Calculated properties

According to PBEsol + Boltzmann transport, WPt2 [Immm] (remark: the same calculation in r2SCAN missed its lab check) has a phonon-limited electrical resistivity along a at 373 K of 9.79 uOhm cm, a phonon-limited electrical resistivity along b at 373 K of 22.0 uOhm cm, a c-axis phonon-limited resistivity at 373 K of 39.1 uOhm cm and a ρ_ph,avg at 373 K (average over directions) of 17.3 uOhm cm. According to r2SCAN on r2SCAN+rVV10 geometries, a C atom (in C6H16NSi; bonded to H, N and 2 C; one of 2 alike) of reacted SiH3(NiPr2) (split into C6H16NSi (on O) and H (on Zn)) on hydroxylated wurtzite ZnO(0001) with a bridging OH density of 5.6 × 10¹⁴ cm⁻² (areal coverage of 0.92 per square nanometer) (remark: the slab has an unscreened polarization field; other products may be lower) has a C Bader charge (ground state) of 0.41 e, a Bader charge on core-ionised C, counting the hole's positive charge of -0.71 e, a gain in QTAIM electron population of the adsorbate due to the core hole (exaggerates the charge transfer) of 0.11 and an initial-state C 1s CLS range over like atoms (max − min) of 0.14 eV. According to harmonic transition-state theory on RPBE//rev-vdW-DF2, the surface reaction cyclo[C(CC)CHCHCHCH](ads) → cyclo[C(CC)CCHCHCH](ads) + H(ads) on RuAl(110) with mixed Al/Ru termination has a decadic logarithm of the forward rate coefficient in s⁻¹ at 200 °C of 8.5, a decadic logarithm of the forward rate coefficient in s⁻¹ at 300 °C of 9.3, a decadic logarithm of the forward rate coefficient in s⁻¹ at 400 °C of 9.9 and a log10(k_rev/s⁻¹) at 300 °C, per site at unit coverages of 8.4. According to ωB97M-V/SMD//B3LYP-D4, INT3 of Hf-O bond cleavage in the Hf(OH)₃-OHf(OH)₃ cluster model of HfO₂ by H₃PO₄ in aqueous solution (no further explicit waters, etchant at 1 mol/L, a path on which the metal first binds the new group; at this point: with the bond whole and a new group other than water on the metal) has a Hf–O(leaving group) Wiberg bond index of 0.33, an IAO net charge q(Hf) of the central atom of 1.81 e and an IAO charge on the leaving O of -0.80 e. At the r2SCAN+rVV10//rev-vdW-DF2 level, RuCp2 adsorbed on Ru(0001) precovered with 7.5 CO per nm² (supercell area of 1.59 nm²) (remark: the same calculation in rev-vdW-DF2 missed its lab check on clean surfaces) shows an adsorption energy E_ads (negative = bound) of -1.81 eV and an adsorption energy relative to that on the clean surface (positive = destabilized) of -0.38 eV. According to PBEsol on r2SCAN geometries, Cd in solid solution in scandium trialuminide [No. 221] (rich limits from the elemental reference phases or the onset of spontaneous vacancy formation, neglecting secondary compound phases) (remark: the same calculation in r2SCAN missed its lab check) has an equilibrium activation energy for diffusion by the Al vacancy mechanism, relative to its most stable site (Al-rich limit) of 2.56 eV and an equilibrium activation energy for diffusion by the Al vacancy mechanism, relative to its most stable site (Sc-rich limit) of 1.93 eV. At the r2SCAN molecular dynamics level, the recoil ejection of Sr from the surface of bare tetragonal SrTiO3(001), TiO2-ended (kick along the outward normal to the Sr atom, which has 12 Sr-O bonds to the surface and lies 1.85 Å below the highest atom, 1.21 nm² cell at 0 K, one trajectory after a recoil of 21.69 eV) shows a local magnetic moment in the atomic spheres of the Sr at 61.48 fs of 0.00 μ_B, a local magnetic moment in the atomic spheres of the Sr at 69.83 fs of 0.00 μ_B, a local magnetic moment in the atomic spheres of the Sr at 80.58 fs of 0.00 μ_B, a local magnetic moment in the atomic spheres of the Sr at 90.57 fs of 0.00 μ_B, a local magnetic moment in the atomic spheres of the Sr at 104.59 fs of 0.04 μ_B and a local magnetic moment in the atomic spheres of the Sr at 121.5 fs of 0.05 μ_B. According to r²SCAN, (111) cleavage through a layer of substitutional Re on Co sites in cobalt disilicide [No. 225] (fluorite-type structure, 2.05 Re per nm² (1 per 4 primitive surface cells), charge-neutral cell, cleaved between atomic planes 1.53 Å apart, Si-terminated on both sides) has an unrelaxed separation energy at an opening displacement of 0.25 Å of 0.393 J/m2, an unrelaxed separation energy at an opening displacement of 0.45 Å of 0.960 J/m2, an unrelaxed separation energy at an opening displacement of 0.65 Å of 1.524 J/m2, an unrelaxed separation energy at an opening displacement of 0.9 Å of 2.113 J/m2, an unrelaxed separation energy at an opening displacement of 1.4 Å of 2.824 J/m2 and an unrelaxed separation energy at an opening displacement of 2.2 Å of 3.148 J/m2. According to harmonic transition-state theory on RPBE//rev-vdW-DF2, the CHC(O)CHC(O)O + O → CC(O)CHC(O)O + OH reaction with all species adsorbed on Pt(111) has a log10 of the forward rate constant in site⁻¹ s⁻¹ at 200 °C and unit coverages of -1.0, a log10 of the forward rate constant in site⁻¹ s⁻¹ at 300 °C and unit coverages of 1.5, a log10 of the forward rate constant in site⁻¹ s⁻¹ at 400 °C and unit coverages of 3.2 and a log10(k_rev/s⁻¹) at 300 °C, per site at unit coverages of 1.0. According to r2SCAN+rVV10, a short-circuited HfN(111)/Zn₀.₆₇Mg₀.₃₃O(0001)/HfN(111) capacitor with a wurtzite film and N-terminated electrodes (8 cation layers, ordered alloy whose minority cations form zigzag chains, rocksalt HfN pseudomorphic to the film, single ferroelectric domain, abrupt junctions) (remark: the same calculation in HSE06 missed its lab check; an electrode reconstructed; a band edge is near the Fermi level in r2SCAN+rVV10, so carriers may spill into the film) has a Schottky barrier for electrons Φ_Bn (P away from the contact) of 0.77 eV, a conduction-band offset from the electrode Fermi level (P toward the interface) of 0.09 eV, a Φ_p (P pointing away from the interface) of 1.39 eV and a hole injection barrier at the electrode to which the polarization points of 2.07 eV. At the r2SCAN on HSE06 geometries level, a complex of a sulfur atom occupying an oxygen lattice site and an aluminum atom occupying a hafnium lattice site (S_O–Al_Hf) in baddeleyite-type hafnium oxide (charge 0, spin 1/2, on the O site with 3 Hf at a mean 2.08 Å, about C1 symmetry, nucleus: S with 1 Al at 2.25 Å, 1 O at 2.28 Å and 3 Hf at 2.56 to 3.02 Å, part of the defect and with the most spin) (remark: this charge is never the stable one; the isotropic part lacks core polarization) shows a ³³S hfcc a_iso of 71.4 MHz and a ³³S anisotropic hf interaction constant b (A_parallel = a_iso + 2b) of 46.5 MHz. At the HSE06 ΔSCF on r2SCAN+rVV10 geometries level, an Ir atom (in a molecule with no bond to the surface; bonded to 9 C) of intact adsorbed (1,3-cyclohexadiene)(methylcyclopentadienyl)iridium on OH-terminated α-cristobalite SiO₂(101) bearing 4.9 single Si–OH groups per square nanometer (areal coverage of 0.61 per square nanometer) (remark: its lab check passed, but had no case like this; its calibration, in a metal, may not carry over; less sure for a transition metal in a compound) shows a binding energy E_b of the iridium 4f7/2 level with respect to the vacuum level of the surface without adsorbates (calibrated to one measured line) of 66.44 eV. According to PBE0-D3(BJ)//ωB97X-D3(BJ) (ωB97X-V for some structures), the product complex for the gas-phase ligand-exchange reaction WH₂Cl₃ + AlH₃ → WH₃Cl₂ + AlH₂Cl (multiplicity = 2) (remark: not checked against measurements; a structure keeps a stray imaginary mode; strong spin-orbit coupling is left out) has an enthalpy at 298 K with respect to the infinitely separated reactants of -195.6 kJ/mol. According to r2SCAN+rVV10, a free-standing (011) film of 8 cation layers cut from polar orthorhombic (Pca21) ZrO2 (polar axis c, with 1 × (NH2⁻ added on the positive face and H⁺ added on the negative face) per 38 Å² cell) (remark: not checked against measurements; the bare film is only metastable; sensitive to the arrangement of H) has a change in ionization potential relative to the bare film (from the bulk VBM, averaged over both surfaces) of 0.35 eV. At the RPBE on r2SCAN+rVV10 geometries level, isolated Cr atom on free-standing monolayer 1H-MoS₂ stretched biaxially by 6%, with two closest-spaced S vacancies on opposite faces (remark: the same calculation in r2SCAN+rVV10 missed its lab check) shows a binding strength at the deepest site, measured from the isolated atom (positive if bound) of 2.79 eV, a saddle-point energy for permeation relative to the free atom of -1.31 eV, a ΔE_min (ref. adatom on pristine sheet) of -1.34 eV and an E_TS for penetration vs. adatom on the pristine sheet of 0.14 eV. According to r2SCAN+rVV10, the reaction GeH4 → GeH3* + H* (dissociative adsorption) on bare Co(0001) surface (0.84 nm² supercell) (remark: this method missed its lab check on barriers; no saddle was found) has a reaction barrier referenced to the starting point of the path of 0.00 eV. At the RPBE//rev-vdW-DF2 level, the reaction 5 Mo(CO)6(g) + 3 SiHCl3(g) + 3 H2(g) → Mo5Si3(s) + 30 CO(g) + 9 HCl(g) (remark: this method missed its lab check, putting depositions too far uphill) shows a reaction energy (electronic) of 26.07 eV, a free energy of reaction, ΔG_r, at 200 °C and a partial pressure of 1 bar for each gas of 5.31 eV, a free energy of reaction, ΔG_r, at 300 °C and a partial pressure of 1 bar for each gas of 1.33 eV and a free energy of reaction, ΔG_r, at 400 °C and a partial pressure of 1 bar for each gas of -2.58 eV. At the r²SCAN level, a complex of the oxygen vacancy and a magnesium atom occupying a hafnium lattice site (V_O–Mg_Hf) in HZO [No. 7] (O site, 2 Hf + 1 Zr neighbours at a mean 2.11 Å, net moment 1 μB at charge -1 and 0 μB at charge -2, metastable form at charge -2) (remark: this method missed its lab check) shows a trap level E_t − E_v (-2/-1) of 4.01 eV and a trap depth E_c − E_t (-2/-1) of 0.45 eV. According to RPBE, Pd_3 cluster on the bare TiSi₂(001) surface of the C54 phase (minimum-energy geometry found, adsorbate–surface reaction allowed) (remark: the same calculation in r2SCAN+rVV10 missed its lab check; may include a change of the surface itself; it reacts with the surface, and a lower structure may well be missing; this method wrongly makes the bulk metal magnetic; the thin slab distorts; the surface is metastable, as it has a lower form) has an energy per atom relative to the bulk metal of -0.83 eV. At the RPBE level, a single Ni adatom at a close-packed step of Au(100) shows an adsorption energy difference between the foot of the step and the terrace (step minus terrace, negative if the step is favored) of -0.130 eV. At the rev-vdW-DF2//r2SCAN+rVV10 level, the etch step *NH2 + *NH → *N + NH3(g) (NH3 forming from NH2 and a neighbouring NH; once the site has reacted with 3 HCl) on bare cubic TaN(100), distorted (1.54 nm² supercell) (remark: not checked against measurements; a higher saddle may lie on the way; its electronic state is in doubt; other bonds change too; the ideal slab's distortion is peculiar to this cell; the initial surface may have a lower form; the reference surface relaxed to a lower form; the saddle covers only a later part of the step; the saddle covers only part of the step) shows an E_a,rev (from the adsorbed products) of 1.44 eV. According to RPBE//r2SCAN+rVV10, the ligand transfer F* + Ga(CH3)3 → CH3* + GaF(CH3)2, which hands CH3 to a top Sn atom (originally bonded to 6 F) on (001) facet of SnF₄ (1.65 nm² supercell) (remark: r2SCAN+rVV10 missed its lab check on barriers; its electronic state is in doubt) has an activation barrier relative to the adsorbed state of 0.73 eV. At the PBEsol on r2SCAN geometries level, vacancy-mediated silver diffusion in ruthenium monosilicide [No. 221] (substitutional on the Ru site, paired with V_Ru) (remark: not checked against measurements; may not be converged with the cell's size) shows a solute–vacancy binding enthalpy at 0 K (positive when the pair is bound) of 0.32 eV. According to r²SCAN, Zn migration by the interstitial mechanism in Ta5N6 [P63/mcm] has a Bader charge on Zn at the saddle point of 1.25 e, a transition-state zinc magnetic moment of 0 μ_B, a defect relaxation volume in the saddle-point configuration of 11.6 Å^3 and a shortest Zn-N interatomic distance at the saddle point of 2.12 angstrom.